Ta2Ti3CN4 (P3m1)
functional: PBEsol+SOC
magnetization M: 0.09 μB/atom

CoSnCl5F (P1), at 1 GPa
functional: DFT-HSE06
magnetization M: 0.38 μB/atom

Co2Pt2IrAl (P4mm), same cell size and shape as Co2Pt2NiAl
functional: DFT-PBEsol
magnetization M: 0.53 μB/atom

ScSbNi2O6 (R3)
functional: optB86b-vdW
remark: not the ground state
magnetization M: 0.40 μB/atom

Ta2Mo2Se5Te3 (P3m1)
functional: DFT-HSE06
magnetization M: 0.14 μB/atom

La2FeAlO6 (I4/m), +3% biaxial strain in the (001) plane, other dimensions held
functional: PBEsol+U
remark: not the ground state
magnetization M: 0.50 μB/atom

Mn2InC2 (Cmmm)
functional: AM05
remark: not the ground state
magnetization M: 1.14 μB/atom

MgYFe4 (F-43m)
functional: HSE12s
magnetization M: 2.06 μB/atom

CoNi2 (Fmmm)
functional: WC
magnetization M: 0.96 μB/atom

Co5Si (Amm2)
functional: N12
magnetization M: 0.95 μB/atom

YZrCu2 (Fm-3m)
functional: HISS
remark: doubtful
magnetization M: 0.41 μB/atom

HfCo5 (Cmmm)
functional: DFT-r2SCAN
magnetization M: 1.15 μB/atom

Mn2FeSi (F-43m)
functional: PBEsol+SOC
remark: not the ground state; doubtful
magnetization M: 0.50 μB/atom

Zr2FePd (P4/mmm)
functional: DFT-PBEsol
magnetization M: 0.18 μB/atom

Sc3VO4Br4 (Fmm2)
functional: r2SCAN+D3(BJ)-ATM
magnetization M: 0.17 μB/atom

MnIrCoGe (F-43m), at 12 gigapascals
functional: WC
magnetization M: 1.25 μB/atom